compound, symmetry, theory, fraction of daylight transmitted by a 10-nm-thick film [%], spectral width of the hyperbolic regime [eV], average interband dielectric loss factor ε″ over the 800–2500 nm band
Mg14ZnAlO16, Pmmm, r²SCAN, 91, 1.14, 0.15